DFT results

* Fe₃InN (Pm-3m, No. 221): r²SCAN calculated energy band gap 0.00 eV
* sodium cyanate (P6₃mc, No. 186): r²SCAN calculated energy band gap 4.99 eV
* GaAlCl6 (P312): DD-RSH-CAM with spin-orbit coupling calculated energy band gap 7.04 eV
* magnesium metaborate (C2/c, No. 15): HSE calculated energy band gap 8.75 eV